First-principles data

compound	space group	system	theory	remark	result	experiment
MgZn6Se5Te2	R3m	Au substituting for Zn (site 2 of 6), 1 in 18	MS-B86bl	doubtful: the moment doesn't fit the electron count, so bands are partly filled on this k-mesh	M_tot per cell 0.556 μ_B; maximum atom-resolved spin moment 0.078 μ_B	-
chalcopyrite cadmium silicon diarsenide	I-42d, tetragonal	Au_Cd, substitution level 1/10	DFT (r2SCAN)	-	theoretical widest band gap in the vicinity of the Fermi level 0.709 eV; theoretical gap between the highest occupied and lowest unoccupied levels 0.000 eV	undoped CdSiAs2 (chalcopyrite, I-42d): band gap 1.6 eV (298 K)
InAl3Sb4	I-42m, tetragonal	As_Sb, 6.25% As doping	DD-RSH-CAM+SOC	-	theoretical widest band gap in the vicinity of the Fermi level 1.235 eV; theoretical gap between the highest occupied and lowest unoccupied levels 1.235 eV	-
SrPuO4	R-3m, rhombohedral	Ta_Pu, 25% Ta doping	DFT-PBEsol	doubtful	electronic density of states near the Fermi level (within about 0.4 eV) 0.429 states/eV per atom; spin polarisation in the vicinity of the Fermi level 99.36 %	-
CaSc2In3	P4/mmm, tetragonal	Ba_Ca, substitution level 1/4	hybrid DFT (HSE06)	-	electronic density of states near the Fermi level (within about 0.4 eV) 0.517 states/eV per atom	-
hexagonal lanthanum sesquioxide(10-11) surface	-	11.8 Å thin film	DFT (r2SCAN)	-	ionization potential (IP) 2.22 eV	-
IrPd3Al4	R3, rhombohedral	Pt_Ir, substitution level 1/4	hybrid DFT (HSE06)	-	ΔE_sub -0.61 eV	-
TaNbO5	Cc, monoclinic	H_i[0], simulation box of 28 atoms	hybrid DFT (HSE06)	-	largest displacement magnitude among host-lattice atoms 0.619 Å	-
Mg6CoNiO8	P4/mmm	neutral O vacancy (next to 6 Mg), 32-atom cell	EV93	doubtful: the moment doesn't fit the electron count, so bands are partly filled on this k-mesh	M_tot per cell 8.407 μ_B; maximum atom-resolved spin moment 2.497 μ_B	-
ScMnGe(001) surface	P4/nmm, tetragonal	6.7 Å thin film	DFT (LDA)	-	magnetization M 0.67 Bohr magnetons per atom	-
Ni3Si (trinickel silicide)	Pm-3m, cubic	Li_Ni, substitution level 1/24	hybrid DFT (HSE06)	-	ΔE_sub 0.01 eV	-
Sc2S3 (discandium trisulfide)	Fddd, orthorhombic	Li_Sc (site 1 of 2), substitution level 1/16	DFT (r2SCAN)	doubtful: the moment doesn't fit the electron count, so bands are partly filled on this k-mesh	theoretical widest band gap in the vicinity of the Fermi level 1.315 eV; theoretical gap between the highest occupied and lowest unoccupied levels 0.000 eV	undoped Sc2S3 (Fddd): band gap 2.78 eV